With PBEsol on HSE06 geometries, we obtain for a defect pair of substitutional hafnium on the aluminum site and a nitrogen vacancy in wurtzite aluminium nitride (space group P63mc, no. 186) (charge +1, spin 1/2, about Cs symmetry, nucleus: Al with 3 N at 1.86 to 1.89 Å, 2.98 Å from the atom with the most spin) an e²qQ/h of ²⁷Al of 13.6 MHz and an atomic spin population (Voronoi partitioning) of 0.046 electrons.